Crystal & System & Functional & Remark & Result \\
\hline
amorphous SiO2 with a surface OH density of 4.1 nm⁻² & band of the O-H stretch of hydrogen-bonded OH bonded to Si (one mode per cell) at the reacting site before the step O-H* + O-HfI3* → (O)2HfI2* + HI (earlier: HfI4 binds at O-H and loses I as HI), A_cell = 1.5 nm² & r²SCAN+rVV10 & one small patch, and a learned potential made the glass & average length of the bonds undergoing the stretching vibration 0.974 Å; longitudinal interatomic force constant (Cartesian IFC) of the bond 43.7 eV/Å²; d_HB(H···O) 1.83 Å \\
amorphous InGaZnO4 with 6.9 OH per nm² & band of the antisymmetric Zn-O stretch of O bonded to two Zn and Zr (one mode per cell) at the reacting site before the step O-ZrCl3* + H2O → O-ZrCl2(OH)* + HCl (earlier: ZrCl4 binds at O-H and loses Cl as HCl), 1.2 nm² cell & rev-vdW-DF2 & one small patch, and a learned potential made the glass; other bonds also changed, which the equation doesn't show & average length of the bonds undergoing the stretching vibration 1.991 Å \\
p(2×2) buckled-dimer reconstruction of clean Si(100) & band of the C-H stretch of CH3 bonded to N (mixed with the antisymmetric C-H stretch of CH3 bonded to N; the higher in wavenumber of 2 such; one mode per cell) at the reacting site after the step HfCp(NMe2)3 → Hf(C5H5)(NMe2)2* + NMe2*, A_cell = 1.2 nm² & r²SCAN+rVV10 & the product may have lower forms & average length of the bonds undergoing the stretching vibration 1.099 Å; longitudinal interatomic force constant (Cartesian IFC) of the bond 28.0 eV/Å²; contribution of the assigned motion to the band 58 % \\
bare molybdenum (110) substrate & band of the Mo-C stretch of C bonded to three Mo, O and Ru (one mode per cell) at the reacting site after the step Ru(dmbd)(CO)3 → Ru(dmbd)(CO)2* + CO* (dmbd = 2,3-dimethylbutadiene), A_cell = 1.1 nm² & rev-vdW-DF2 & the product may have lower forms & average length of the bonds undergoing the stretching vibration 2.182 Å \\